Compound & Symmetry & Case & Theory & Density of states within about 0.4 eV of the Fermi level [states/eV per atom] \\
\hline
Ta$_2$NbO$_6$ & P4$_2$/mnm & neutral $\mathrm{Vac_{Nb}}$, 36-atom supercell & hybrid DFT (HSE06) & 0.137 \\
Ti$_4$BiN$_2$S & P$\bar{6}$m2 & - & DFT (r2SCAN) & 0.499 \\
Sc4FeCo3 & I4/mmm & Rh substituting for Co (site 1 of 2), 1 in 12 & DFT-PBEsol & 0.794 \\
Y$_4$SiAs$_2$Se & I$\bar{4}$m2 & $\mathrm{P_{As}}$ (site 2 of 2), 1 out of 8 & DFT-PBEsol & 0.190 \\